Simulation summary

- clean TiSi2(001) with the C54 structure, full inhibitor layer of butanal (bound by butanal → C4H7O* + H*), 1.57 nm² cell, 3.8 molecules per nm²: r2SCAN+rVV10 (remark: the slab has a lower form) average C-Ti distance in the surface bonds 2.44 Å, average C-Si distance in the surface bonds 2.03 Å, average O-Ti distance in the surface bonds 1.96 Å, average O-Si distance in the surface bonds 1.72 Å, average Bader charge on each molecule's largest adsorbed fragment -1.84 e, μ_cell(inhibited) − μ_cell(uninhibited), positive for the positive end outward 0.07 e Å
- unmodified silver (111), ordered monolayer of the phosphonic acid C4H11O3P (R-PO(OH)2 → RPO3H* + ½ H2, R = butyl), 3.97 molecules per nm², 2 per cell: optB88-vdW on rev-vdW-DF2 geometries (remark: this kind of calculation missed its lab check; such changes were mostly too negative; noisy by about 0.05 eV) ΔΦ -0.57 eV
- Hf-site La at the (011) head-to-tail 90° domain boundary in ferroelectric Pca21 HfO2, a twin that exchanges b and c, by the operation (a,c,b), charge -1, defect at (0, 0, 0) of the non-polar parent's cell, one defect per 74 Å² of wall, wall moving with oxygen staying in its cation tetrahedron: r2SCAN+rVV10 (remark: not checked against measurements) Eb of the pristine domain wall (same wall area) 0.069 eV
- pair of neutral Se and Hf atoms in vacuum, lowest electronic state found, spin-unrestricted: scalar-relativistic r2SCAN number of excess majority-spin electrons at a distance of 0.35 Å 0.00, number of excess majority-spin electrons at a distance of 0.4 Å 0.00, number of excess majority-spin electrons at a distance of 0.45 Å 0.00, number of excess majority-spin electrons at a distance of 0.5 Å 0.00, number of excess majority-spin electrons at a distance of 0.6 Å 0.00, number of excess majority-spin electrons at a distance of 0.7 Å 0.00
- O2 adsorbed on bare GaAs(110), coverage 0.74 per nm², intact: r2SCAN+rVV10 (remark: a bond of the surface opens) shortest O-Ga bond length between adsorbate and surface 1.91 Å, shortest O-As bond length between adsorbate and surface 1.87 Å, maximum adsorption-induced O–O bond length change 0.297 Å
- non-crystalline In–Ga–Zn oxide with [In]:[Ga]:[Zn] = 1:3:2, In atom (bonded to 6 O; 3.53 Å from the defect) at interstitial H (charge +1; as a hydroxyl; nearest metals Ga at 2.5 Å, Ga at 2.6 Å, In at 2.9 Å, In at 3.3 Å and Zn at 3.5 Å): r²SCAN (remark: not checked against measurements; a learned potential made the glass; without the cell's charged background, about 0.2 eV higher per unit of positive charge; with the core hole its sign may differ) initial-state ΔBE(In 1s) vs. the In mean in the defect-free film -0.01 eV, In 1s BE shift (initial state only, same atom, defective minus pristine) -0.01 eV
- clean Si(100)-p(2×2) with buckled dimers, C atom (in CH3; bonded to 3 H, and to Si of the surface) of reacted AlMe2(OiPr) (split into C4H10AlO (on Si) and CH3 (on Si)), coverage 0.85 per nm²: PBEsol ΔSCF on r2SCAN+rVV10 geometries (remark: its lab check passed, but had no case like this; other products may be lower) C 1s XPS binding energy referred to the vacuum level of the surface before adsorption and calibrated to a single measured peak 289.02 eV
- alpha-quartz silica, native O interstitial, charge +1, C1 symmetry: RPBE at r2SCAN's lattice bond length r(O–O) in the defect center 1.357 Å
- hydroxylated α-Al2O3(0001), with 15.3 bridging OH per nm², band of the umbrella of CH3 bonded to Si (2 modes per cell) at the reacting site after the step O-H* + SiMe2(NMe2)2 → O-SiMe2(NMe2)* + HNMe2, 1.4 nm² cell: r2SCAN+rVV10 (remark: not checked against measurements; the product may have lower forms) per-cell infrared absorption intensity for light polarized normal to the surface 19 km/mol
- 4H-silicon carbide, complex formed by F at the C position and N in an interstitial position, 4H polytype, charge +1, spin 1/2, on the hexagonal site of C, about Cs symmetry, nucleus: Si with 4 C at 1.88 to 1.90 Å, 3.02 Å from the atom with the most spin, mean of 2 alike: r2SCAN on HSE06 geometries (remark: a lower, rearranged state exists; the isotropic part lacks core polarization) isotropic part of the ²⁹Si hyperfine tensor -2.25 MHz, anisotropic ²⁹Si hyperfine constant b (A∥ = a + 2b) -0.87 MHz
- gas-phase reaction Bi(NMe2)3 + H2O → Bi(NMe2)2(OH) + HNMe2: PBE0-D3(BJ) (remark: not checked against measurements) enthalpy of reaction at 298 K -24.5 kJ/mol, reaction entropy ΔSr (298 K, 1 bar) 33 J/(mol K)
- reaction Al(CH3)2* → Al(CH3)* + CH3* on Al/Ni-terminated NiAl(110) precovered with 6.4 CH per nm², 0.94 nm² cell: RPBE//rev-vdW-DF2 (remark: the layer rearranges into a lower form than its reference; the layer has a lower arrangement that the search missed) activation energy of the reverse reaction from the separately adsorbed products 0.17 eV
- bare W(110) slab, reaction [C2H5S]* + MoCl5 → Cl* + [C2H5S]MoCl4 at a full inhibitor layer of ethanethiol (bound by EtSH → C2H5S* + ½ H2; 6.1 per nm²), 1.48 nm² cell, gas at 10 Pa: transition-state theory on r2SCAN+rVV10 (remark: not checked against measurements; each molecule is taken to wait as the bound ion; with estimated vibrations) decadic logarithm of the reverse reaction rate constant, k in s⁻¹, at 400 °C 11.2, Arrhenius activation energy for desorption of the gaseous product at 400 °C 1.40 eV, log10 of the pre-exponential of the product desorption step in s⁻¹ at 400 °C 20.3, decadic logarithm of the rate constant for release of the gaseous product from the surface in s⁻¹ at 400 °C 9.8, log10 of the reactive sticking coefficient at 400 °C -6.5
- amorphous Si2N2O, reaction Si-N + HF → Si-F + H-N of one molecule with one Si-N bond, at one 1.75 Å bond picked as typical, with the attacked Si bonded to 1 O and 3 N, and the leaving N to 3 Si at angles of 87° and 134° to the bond: rev-vdW-DF2 on r2SCAN+rVV10 geometries (remark: the same calculation in r2SCAN+rVV10 missed its lab check on reaction energies; a learned potential made the glass; other bonds change too) energy of reaction from the separated gas molecule and glass, negative when energetically favored 0.76 eV
- an O vacancy in amorphous InGaZnO4 (cooled at 270 K/ps), 168-atom sample no. 4: HSE06 (relaxed in HSE06) + transition-state theory with r2SCAN prefactors (remark: a learned potential made the glass; not checked against measurements; corrected for the glass's own relaxation) log10 D (cm²/s) at 100 °C, q = +2 -25.7, log10 D (cm²/s) at 200 °C, q = +2 -20.6, log10 D (cm²/s) at 300 °C, q = +2 -17.3, log10 D (cm²/s) at 400 °C, q = +2 -14.9
- CHCHCHCHCC* + O* → CCHCHCHCC* + OH* on Cu(111): rev-vdW-DF2 TS C···H distance (bond cleavage) 1.36 Å, H-O bond length in the transition state (forming bond) 1.31 Å, absolute value of the transition-state imaginary frequency, frozen slab 1530 1/cm, net charge on the adsorbate at the saddle point (Bader partitioning) -1.66 e, zero-point energy contribution to the forward activation barrier -0.15 eV
- AuCu3-type YIn3 (space group Pm-3m): r2SCAN+SOC (remark: not checked against measurements) total Fermi surface area, summed over both spins 26.8 Å⁻², Fermi velocity averaged over the Fermi surface 9.53 ×10⁵ m/s, density of states at the Fermi level 0.501 states/(eV atom)
- Hf,C-codoped wurtzite Al0.75Sc0.25N with 4.17% of the cation sites occupied by Hf and 4.17% of the anion sites by C, stress-free, one quasi-random Al34Sc12Hf2C2N46 cell: GGA-PBEsol static dielectric constant in the c-plane, strain-clamped 9.92, clamped static relative permittivity along the c axis 14.68
- Zr(cyclo[CCHCHCHCH]) adsorbed on Si-terminated ZrSi2(021) (axes c < a < b): RPBE//rev-vdW-DF2 (remark: the same calculation in rev-vdW-DF2 missed its lab check) formation energy relative to Zr(s), CH4(g) and H2(g) 5.14 eV
- non-crystalline In–Ga–Zn oxide with [In]:[Ga]:[Zn] = 2:2:1, hydroxyl's H at interstitial H (charge +1): HSE06 on r2SCAN geometries (remark: such values missed their lab check, which had only other elements; a learned potential made the glass; some sites include a lasting rearrangement of the glass) average absolute value of C_Q(²H) across the 3 O–H sites whose O has 2 In and 1 Ga bonded neighbors 0.258 MHz, average absolute value of C_Q(²H) across the 4 O–H sites whose O has 2 In and 1 Zn bonded neighbors 0.242 MHz, size of the quadrupole coupling C_Q of ²H (mean over the 3 sites where its O is bonded to 3 In) 0.219 MHz, average absolute value of C_Q(²H) across the 5 O–H sites whose O has 1 In and 1 Ga bonded neighbors 0.179 MHz, size of the quadrupole coupling C_Q of ²H (mean over the 4 sites where its O is bonded to 1 In, 1 Ga and 1 Zn) 0.266 MHz, average absolute value of C_Q(²H) across the 3 O–H sites whose O has 1 In and 1 Zn bonded neighbors 0.250 MHz
- the reaction MoF6(g) + 7 SiH2I2(g) → MoSi2(s) + 3/2 SiF4(g) + 7/2 SiI4(g) + 7 H2(g): rev-vdW-DF2 (remark: this method missed its lab check, putting depositions too far uphill) reaction energy (electronic) -8.08 eV, free energy change of the reaction at 200 °C, 1 bar of each gas -9.57 eV, free energy change of the reaction at 300 °C, 1 bar of each gas -9.84 eV, free energy change of the reaction at 400 °C, 1 bar of each gas -10.12 eV
- Co(0001) with adsorbed cyclo-C(CH3)N(CH3)SiN(CH3): r2SCAN+rVV10//rev-vdW-DF2 (remark: the same calculation in rev-vdW-DF2 missed its lab check) ΔEf [CH4(g)/NH3(g)/SiH4(g)/H2(g) reference] 3.34 eV
- the gas-phase dissociation ReI⁺ → Re⁺ + I: ωB97M-V//ωB97X-D3(BJ) (remark: not checked against measurements; includes a large, rough spin-orbit shift) fragmentation energy at 0 K 2.17 eV
- pyridine adsorbed on fluorinated wurtzite ZnO(10-10), with 11.9 F per nm², coverage 0.75 per nm², intact: r2SCAN+rVV10 (remark: the surface is metastable, as it has a lower form; a bond of the surface opens) net Bader charge of the adsorbate 0.17 e, shift in the local vacuum level above the surface upon adsorption -1.41 eV